First-principles data

4H-SiC (P63mc), interstitial C, 4H polytype, charge -1, spin 1/2, about Cs symmetry, nucleus: C with 1 C at 1.43 Å and 3 Si at 1.78 to 2.03 Å, part of the defect, 1.43 Å from the atom with the most spin; HSE06; isotropic ¹³C hyperfine coupling a: -6.49 MHz; axial ¹³C hyperfine coupling b (A∥ = a + 2b): 11.4 MHz; net spin on the atom (in its Voronoi cell): 0.088 electrons; net s spin on the atom (in its PAW sphere): 0.001 electrons; net p spin on the atom (in its PAW sphere): 0.050 electrons